{"formula": "hexagonal La2O3(0001) + 1.7 HCl/nm² (adsorbed on the bare surface)", "case": "reaction HCl(g) → HCl(surface, split or whole), lateral cell area of 1.20 nm²", "xc": "rev-vdW-DF2//r²SCAN+rVV10", "remark": "not checked against measurements", "mean reaction energy (from zero up to this coverage) [eV]": -1.82, "mean reaction energy (from 0.8 per nm² up to this coverage) [eV]": -1.93}
{"formula": "initially bare Pd(111), after adsorbing 7.6 Br per nm²", "case": "reaction 1/2 Br2(g) → Br(surface), 0.79 nm² cell", "xc": "r²SCAN+rVV10", "remark": "this method missed its lab check; a rebuilt layer, which a real surface needn't reach; its electronic state is in doubt; r2SCAN+rVV10's magnetism here may be an artefact", "mean reaction energy (from zero up to this coverage) [eV]": -1.58, "mean reaction energy (from 5.1 per nm² up to this coverage) [eV]": -0.58}
{"formula": "HBr-modified α-MoO3(010) (1.5 molecules/nm² adsorbed on the bare surface)", "case": "reaction HBr(g) → HBr(surface, split or whole), lateral cell area of 1.29 nm²", "xc": "HSE06//r²SCAN+rVV10", "remark": "not checked against measurements; the slab may be too thin", "mean reaction energy (from zero up to this coverage) [eV]": 0.00}
{"formula": "initially bare CoSi2(111), ending in a Si-Co-Si trilayer, after adsorbing 3.6 I per nm²", "case": "reaction 1/2 I2(g) → I(surface), 1.10 nm² cell", "xc": "r²SCAN+rVV10", "remark": "not checked against measurements", "mean reaction energy (from zero up to this coverage) [eV]": -1.66, "mean reaction energy (from 0.9 per nm² up to this coverage) [eV]": -1.66}
{"formula": "initially bare Si0.5Ge0.5(100), with buckled dimers (p(2×2)), after adsorbing 6.5 H per nm²", "case": "reaction H(g) → H(surface), 1.23 nm² cell", "xc": "r²SCAN+rVV10", "remark": "this method missed its lab check on metals; one random arrangement of the alloy", "mean reaction energy (from zero up to this coverage) [eV]": -3.19}
{"formula": "Br-covered Ir(100) at a coverage of 13.6 Br atoms/nm², starting from the clean surface", "case": "reaction Br(g) → Br(surface), lateral cell area of 1.18 nm²", "xc": "RPBE//r²SCAN+rVV10", "remark": "r2SCAN+rVV10 missed its lab check; a rebuilt layer, which a real surface needn't reach", "mean reaction energy (from zero up to this coverage) [eV]": -1.75}
{"formula": "initially bare α-Al2O3(0001), after replacing 7.3 O per nm² by S", "case": "reaction O(surface) + H2S(g) → S(surface) + H2O(g), lateral cell area of 1.37 nm²", "xc": "rev-vdW-DF2//r²SCAN+rVV10", "remark": "not checked against measurements; a rebuilt layer, which a real surface needn't reach", "mean reaction energy (from zero up to this coverage) [eV]": 0.58, "mean reaction energy (from 5.1 per nm² up to this coverage) [eV]": 0.61}
{"formula": "bromine-modified Y2O3(111) (bixbyite, bare starting surface, 6.2 substitutions/nm², each replacing one O with 2 Br)", "case": "reaction O(surface) + Br2(g) → 2 Br(surface) + 1/2 O2(g), lateral cell area of 1.94 nm²", "xc": "HSE06//r²SCAN+rVV10", "remark": "not checked against measurements; a rebuilt layer, which a real surface needn't reach", "mean reaction energy (from zero up to this coverage) [eV]": -0.25}
{"formula": "H-passivated Si(110) slab, one H per top Si atom, with 4.8 HCl per square nanometre adsorbed on it", "case": "reaction HCl(g) → HCl(surface, split or whole), lateral cell area of 1.25 nm²", "xc": "HSE06//r²SCAN+rVV10", "remark": "r2SCAN+rVV10 missed its lab check on metals; a rebuilt layer, which a real surface needn't reach", "mean reaction energy (from 3.2 per nm² up to this coverage) [eV]": -0.43}
{"formula": "rearranged, otherwise bare β-Si3N4(0001) slab with Cl adatoms at an areal density of 12.0 nm⁻²", "case": "reaction 1/2 Cl2(g) → Cl(surface), lateral cell area of 1.50 nm²", "xc": "RPBE//r²SCAN+rVV10", "remark": "not checked against measurements; a rebuilt layer, which a real surface needn't reach; its edge-sharing tetrahedra may be unusually reactive", "mean reaction energy (from zero up to this coverage) [eV]": -1.20, "mean reaction energy (from 9.3 per nm² up to this coverage) [eV]": -1.08}
{"formula": "N-covered Ru(10-10) at a coverage of 13.1 N atoms/nm², starting from the clean surface", "case": "reaction 1/2 N2(g) → N(surface), lateral cell area of 0.92 nm²", "xc": "RPBE//r²SCAN+rVV10", "remark": "r2SCAN+rVV10 missed its lab check; a rebuilt layer, which a real surface needn't reach; r2SCAN+rVV10's magnetism here may be an artefact", "mean reaction energy (from zero up to this coverage) [eV]": 0.14, "mean reaction energy (from 8.7 per nm² up to this coverage) [eV]": 0.73}
{"formula": "4H-SiC(0001), with one H on each top Si atom, after replacing 9.2 H per nm² by Cl", "case": "reaction H(surface) + 1/2 Cl2(g) → Cl(surface) + 1/2 H2(g), 0.98 nm² cell", "xc": "r²SCAN+rVV10", "remark": "this method missed its lab check on metals; a rebuilt layer, which a real surface needn't reach; on the hexagonally stacked one of this polytype's two terraces", "mean reaction energy (from zero up to this coverage) [eV]": -1.65}
{"formula": "rearranged, initially bare monoclinic ZrO2(001) surface at an adsorbed HF coverage of 5.6 nm⁻²", "case": "reaction HF(g) → HF(surface, split or whole), lateral cell area of 1.07 nm²", "xc": "rev-vdW-DF2//r²SCAN+rVV10", "remark": "not checked against measurements; a rebuilt layer, which a real surface needn't reach", "mean reaction energy (from zero up to this coverage) [eV]": -1.90, "mean reaction energy (from 2.8 per nm² up to this coverage) [eV]": -1.63}
{"formula": "initially clean monoclinic WO3(001) with 1.8 HBr per nm² adsorbed", "case": "reaction HBr(g) → HBr(surface, split or whole), lateral cell area of 1.08 nm²", "xc": "rev-vdW-DF2//r²SCAN+rVV10", "remark": "not checked against measurements", "mean reaction energy (from zero up to this coverage) [eV]": -0.80, "mean reaction energy (from 0.9 per nm² up to this coverage) [eV]": -1.00}
{"formula": "diamond(111), with one H on each top C atom, after replacing 1.1 H per nm² by F", "case": "reaction H(surface) + 1/2 F2(g) → F(surface) + 1/2 H2(g), 0.88 nm² cell", "xc": "r²SCAN+rVV10", "remark": "this method missed its lab check on metals", "mean reaction energy (from zero up to this coverage) [eV]": -2.20}
{"formula": "H-covered Nb(110) at a coverage of 9.8 H atoms/nm², starting from the clean surface", "case": "reaction H(g) → H(surface), lateral cell area of 0.92 nm²", "xc": "rev-vdW-DF2//r²SCAN+rVV10", "remark": "r2SCAN+rVV10 missed its lab check", "mean reaction energy (from zero up to this coverage) [eV]": -3.36}
{"formula": "S-covered Mo(211) at a coverage of 1.0 S atoms/nm², starting from the clean surface", "case": "reaction S(g) → S(surface), lateral cell area of 0.97 nm²", "xc": "rev-vdW-DF2//r²SCAN+rVV10", "remark": "r2SCAN+rVV10 missed its lab check; r2SCAN+rVV10's magnetism here may be an artefact", "mean reaction energy (from zero up to this coverage) [eV]": -5.99}
{"formula": "Ge(100)-(2×1):Cl (one Cl per dimer atom) with 18.8 O per nm² adsorbed", "case": "reaction 1/2 O2(g) → O(surface), lateral cell area of 1.28 nm²", "xc": "rev-vdW-DF2//r²SCAN+rVV10", "remark": "r2SCAN+rVV10 missed its lab check on metals; a rebuilt layer, which a real surface needn't reach", "mean reaction energy (from zero up to this coverage) [eV]": -2.39, "mean reaction energy (from 12.5 per nm² up to this coverage) [eV]": -2.41}
{"formula": "O-covered Ta(110) at a coverage of 4.3 O atoms/nm², starting from the clean surface", "case": "reaction H2O(g) → O(surface) + H2(g), lateral cell area of 0.92 nm²", "xc": "rev-vdW-DF2//r²SCAN+rVV10", "remark": "r2SCAN+rVV10 missed its lab check", "mean reaction energy (from zero up to this coverage) [eV]": -2.67}
{"formula": "initially bare Rh(100), after adsorbing 3.5 Cl per nm²", "case": "reaction HCl(g) → Cl(surface) + 1/2 H2(g), 1.15 nm² cell", "xc": "r²SCAN+rVV10", "remark": "this method missed its lab check; its electronic state is in doubt", "mean reaction energy (from zero up to this coverage) [eV]": -1.76}
{"formula": "initially bare α-quartz SiO2(0001), closed by siloxane bridges, after replacing 2.8 O per nm² by 2 Cl each", "case": "reaction O(surface) + Cl2(g) → 2 Cl(surface) + 1/2 O2(g), 1.44 nm² cell", "xc": "rev-vdW-DF2//r²SCAN+rVV10", "remark": "not checked against measurements; a rebuilt layer, which a real surface needn't reach", "mean reaction energy (from zero up to this coverage) [eV]": 0.19}
{"formula": "rearranged form of fluorinated monoclinic HfO2(-111), with F, after adsorbing 3.1 HF per nm²", "case": "reaction HF(g) → HF(surface, split or whole), 1.31 nm² cell", "xc": "RPBE//r²SCAN+rVV10", "remark": "not checked against measurements; a rebuilt layer, which a real surface needn't reach", "mean reaction energy (from zero up to this coverage) [eV]": -0.94, "mean reaction energy (from 1.5 per nm² up to this coverage) [eV]": -0.88}
{"formula": "reconstructed clean C54-TiSi2(001) after adsorption of 5.1 S per nm²", "case": "reaction H2S(g) → S(surface) + H2(g), lateral cell area of 1.57 nm²", "xc": "RPBE//r²SCAN+rVV10", "remark": "not checked against measurements; a rebuilt layer, which a real surface needn't reach", "mean reaction energy (from zero up to this coverage) [eV]": -1.50}
{"formula": "pristine a-InGaZnO4 after substitution of S for 12.0 O/nm²", "case": "reaction O(surface) + H2S(g) → S(surface) + H2O(g), lateral cell area of 1.16 nm²", "xc": "HSE06//r²SCAN+rVV10", "remark": "not checked against measurements; a rebuilt layer, which a real surface needn't reach; one patch of a glass that a learned potential made; the slab may be too thin", "mean reaction energy (from 7.7 per nm² up to this coverage) [eV]": -0.49}